First-principles data

tetragonal Sn₂HgBi₂(100) surface in No. 127, 8.6 Å film; DFT (PBEsol); average nearest-neighbour interatomic distance: 3.114 Å; slab thickness between the outermost nuclei: 7.549 Å; minimum distance between any two atoms: 3.093 Å
tetragonal RuZn₃(100) surface in No. 139, 3.7 Å film; hybrid DFT (HSE06); D(E) averaged from about 0.2 eV below to about 0.2 eV above E_F: 0.476 states/eV per atom
trigonal K₂PtC₆N₆ in No. 162, C-site B, 1 in 18; vdW-DF2; theoretical widest band gap in the vicinity of the Fermi level: 4.219 eV; theoretical gap between the highest occupied and lowest unoccupied levels: 0.778 eV
HfNi9Si2 in P4/mmm, neutral Hf-on-Si antisite, 48-atom cell, from the pure elements; SevenNet-0 (machine-learned potential); defect formation energy: 0.1 eV
Zr2Ti3Ge4 in P21/c, (010) surface, 13.8 Å film; r2SCAN+D3(BJ)-ATM; D(E) averaged from about 0.2 eV below to about 0.2 eV above E_F: 0.693 states/eV per atom
RbKAuSb in P21/m, Cs substituting for Rb, 1 in 8; r2SCAN+D3(BJ); substitutional energy: 0.0 eV
Hf2S3 in C2/m; SG4; D(E) averaged from about 0.2 eV below to about 0.2 eV above E_F: 0.405 states/eV per atom
orthorhombic MgZn₂O₃ in No. 69; MACE-MPA-0 (machine-learned potential); average volume per atom: 10 Å³/atom